Calculated properties

thermal ALD of Al3Sc on Al/Sc-terminated Al3Sc(111) from Sc(Me-amd)Cp2, then AlH3(N(CH3)3) (doses: 10 Pa for 2 s then 100 Pa for 10 s, with 5 s purges, Me-amd: N,N'-dimethylacetamidinate) was studied in a mean-field microkinetic model on RPBE//rev-vdW-DF2 (worse than guessing on published processes) (remark: this model missed its lab check; the model has no sink for the precursor's carbon, so any that stays limits growth; saturation is unsure, as dense layers rebuild the surface; the cycles deposit an excess of the co-reactant's metal; the co-reactant alone keeps depositing its own metal), where its net Al growth per cycle (400 °C) equals 9.1e+06 atoms/nm² and its net Sc growth per cycle (400 °C) equals 0.00 atoms/nm².

thermal ALD of RuAl on Al-terminated RuAl(100) from Ru(acac)2(CO)2, then Al(CH3)3 (doses: 10 Pa for 2 s then 100 Pa for 10 s, with 5 s purges, acac: acetylacetonate) was studied in a mean-field microkinetic model on rev-vdW-DF2 (worse than guessing on published processes) (remark: this model missed its lab check; the model has no sink for the precursor's carbon, so any that stays limits growth; saturation is unsure, as dense layers rebuild the surface; no growth of RuAl, with solid C favoured; that may be false, as this functional puts deposition too far uphill), where its net Al growth per cycle (100 °C) equals 0.00 atoms/nm² and its net Ru growth per cycle (100 °C) equals 0.00 atoms/nm².

Within a mean-field microkinetic model on rev-vdW-DF2 (worse than guessing on published processes), the Al3Ti film grown by thermal ALD from sequential Ti(C6H6)2 and Al(CH3)3 exposures, in that order, on Al-terminated Al3Ti(110) (doses: 10 Pa for 2 s then 100 Pa for 10 s, with 5 s purges) (remark: this model missed its lab check; the model has no sink for the precursor's carbon, so any that stays limits growth; saturation is unsure, as dense layers rebuild the surface; the cycles deposit an excess of the co-reactant's metal, with solid C favoured; the co-reactant alone keeps depositing its own metal) is found to have a net Al growth per cycle (400 °C) of 2.5 atoms/nm² and a net Ti growth per cycle (400 °C) of 0.00 atoms/nm².

thermal ALD of CoAl on Al/Co-terminated CoAl(110) from Co(EtCp)2, then Al(C2H5)3 (doses: 10 Pa for 2 s then 100 Pa for 10 s, with 5 s purges) was studied in a mean-field microkinetic model on r²SCAN+rVV10//rev-vdW-DF2 (worse than guessing on published processes) (remark: this model missed its lab check; the model has no sink for the precursor's carbon, so any that stays limits growth; the slab's lower magnetic state isn't used; no growth of CoAl, with solid C favoured; that may be false, as this functional puts deposition too far uphill), where its net Al growth per cycle (200 °C) equals 0.00 atoms/nm², its net Co growth per cycle (200 °C) equals 0.00 atoms/nm², its net Al growth per cycle (300 °C) equals 0.00 atoms/nm², its net Co growth per cycle (300 °C) equals 0.00 atoms/nm², its net Al growth per cycle (400 °C) equals 0.00 atoms/nm² and its net Co growth per cycle (400 °C) equals 0.00 atoms/nm².